First-principles data

Task: estimate the PBE result for AlCu (#194) (cell parameters taken from SnCu).
Answer: bulk resistivity × MFP, c direction 7.015 10⁻¹⁶ Ω m²